DFT results

Task: estimate the PBEsol on HSE06 geometries result for Ge at a substitutional site adjacent to H in an interstitial position in Si (charge 0, spin 1/2, about C3v symmetry) (remark: this charge is never the stable one; probably depends on the cell's size).
Answer: sum of Ge atomic spin populations 0.12 electrons, sum of H atomic spin populations 0.05 electrons and sum of Si atomic spin populations 0.84 electrons